First-principles data

r2SCAN and r2SCAN+rVV10 predicts that vanadium(V) fluoride (No. 62) has an ε∞ of 2.58, a lattice contribution to the static dielectric constant of 9.01, a refractive index of 1.61, a birefringence of 0.077, a sub-gap reflectivity R of 0.054 and an αel of 6.40 Å³ per formula unit.
r2SCAN predicts that BaPdGe3 (I4mm) has a phonon energy at 50% accumulation of the 77 K electrical resistivity of 12 meV.
r2SCAN+rVV10 predicts that RhSF (No. 156) has a calculated smallest valence-to-conduction band separation at the same k-point of 1.98 eV.
r2SCAN+U predicts that cerous bromide (No. 176) has an E_hull of 0.0 meV per atom and a ρ_calc of 5.03 g/cm3. In experiments on it, the density is 5.2 g/cm³ (single crystal).
r2SCAN+rVV10 predicts that MgCdSe₂ (No. 7) has a Mg rms displacement from equilibrium along a, ⟨u_a²⟩^(1/2), at 298 K of 0.142 Å, a √⟨u_b²⟩ of Mg at 298 K of 0.147 Å, a u_rms of Mg along c at 298 K of 0.136 Å, a Cd rms displacement from equilibrium along a, ⟨u_a²⟩^(1/2), at 298 K of 0.146 Å, a √⟨u_b²⟩ of Cd at 298 K of 0.159 Å and a u_rms of Cd along c at 298 K of 0.145 Å.
r2SCAN gives RbAg₃Cd(CN)₆ (No. 149) a NLO coefficient d_powder of 0.10 pm/V, a maximum second-order NLO coefficient d for co-polarized fundamental and SH waves of 0.14 pm/V and a Miller δ of 0.017 pm/V.
r2SCAN gives calciotantite (CaTa₄O₁₁) (remark: signs depend on the cell's orientation) a piezoelectric strain constant d14 of -3.0 pC/N.
r2SCAN predicts that Na₃LiWO₅ (No. 2) has a maximum phonon frequency of 839 cm⁻¹, a highest LO phonon frequency at Γ of 838 cm⁻¹, an arithmetic mean of the phonon frequencies of 343 cm⁻¹, a Debye temperature from the first moment of the phonon density of states of 657 K, a largest phonon DOS gap of 21 cm⁻¹ and a zero-point energy correction of 63.7 meV per atom.
r2SCAN gives TmNiBi (No. 216) a maximum thickness-shear electromechanical coupling coefficient k² of 0.4 %, a maximum e31,f of 0.24 C/m2 and a max. energy harvesting FoM of 0.29 GPa.
r2SCAN predicts that BaBOF3 (P21/c) has a nearest-neighbour B–O distance of 1.42 Å, a nearest-neighbour B–F distance of 1.44 Å and a nearest-neighbour Ba–F distance of 2.66 Å.
r2SCAN+rVV10 gives PaS2I (Pmmn) a Pa rms displacement from equilibrium along a, ⟨u_a²⟩^(1/2), at 298 K of 0.078 Å, a √⟨u_b²⟩ of Pa at 298 K of 0.082 Å, a u_rms of Pa along c at 298 K of 0.099 Å, a S rms displacement from equilibrium along a, ⟨u_a²⟩^(1/2), at 298 K of 0.091 Å, a √⟨u_b²⟩ of S at 298 K of 0.091 Å and a u_rms of S along c at 298 K of 0.108 Å.
r2SCAN+rVV10 predicts that C5H5Cs (Pnma) has a maximum phonon frequency of 3215 cm⁻¹, an arithmetic mean of the phonon frequencies of 1091 cm⁻¹, a Debye temperature from the first moment of the phonon density of states of 2092 K, a largest phonon DOS gap of 1681 cm⁻¹, a zero-point energy correction of 202.8 meV per atom and a heat capacity per unit mass at constant volume and 298 K of 0.553 J g⁻¹ K⁻¹.